At the PBE0-D3(BJ)/SMD//B3LYP-D4 level, the aqueous cleavage of the Si-O bond of Si(CH3)3-OSiH3 (a cluster model of a low-k organosilicate) by NH2O⁻ (3 further explicit waters, etchant at 1 mol/L, associative path) (remark: this method missed its lab check) shows a Gibbs energy of the reactant complex relative to the separated reactants (25 °C) of 32.2 kJ/mol, a Gibbs energy of the first transition state relative to the separated reactants (Si-O forms, 25 °C) of 53.3 kJ/mol, a Gibbs energy of the intermediate relative to the separated reactants (adduct, 25 °C) of 49.7 kJ/mol, a Gibbs energy of the second transition state relative to the separated reactants (Si-O breaks, 25 °C) of 65.1 kJ/mol and a Gibbs energy of the product complex relative to the separated reactants (25 °C) of 12.0 kJ/mol. According to r2SCAN meta-GGA, h-BN-like GaN with 8.33% Yb substitution on the cation sublattice, layers constrained to be planar (relaxed lattice parameters and positions (zero stress), one Ga44Yb4N48 SQS, no configurational averaging) (remark: not checked against measurements) has a lattice constant a of 3.358 Å and a lattice constant c of 4.736 Å.